Calculated properties

1. AgCu2Ga in P4/mmm, +3% biaxial strain in the (001) plane: PBEsol density of states within about 0.2 eV of the Fermi level 0.282 states/eV per atom, mean Fermi velocity 10.53 10⁵ m/s, mean in-plane stress, positive in tension 0.636 GPa
2. ordered SnS0.2Te0.8 in #139, +0.75% axial strain in the [001] direction: PBE volume 31.6 Å³ per atom
3. AlGa2InN6Y2 in #1, P1-type order, 57% pairs of dissimilar atoms: r2SCAN+D3(BJ)-ATM volume 13.6 Å³ per atom
4. MnFePd6 in P4/mmm: PBEsol magnetic moment 1.09 μB per atom
5. Al3Li in #194: PET-OMat-S (machine-learned potential) volume 16.3 Å³ per atom
6. YGa5N6 in C2/m: PET-OMat-S (machine-learned potential) volume 10.7 Å³ per atom
7. CaLiP in #189: PET-OMat-S (machine-learned potential) formation energy -1.05 eV per atom
8. GaIn2Se3, two-dimensional crystal, +1% uniaxial strain along the shortest lattice vector: MACE-MPA-0 (machine-learned potential) energy relative to the unstrained cell 0.544 meV/atom, uniaxial stress, positive in tension 0.498 N/m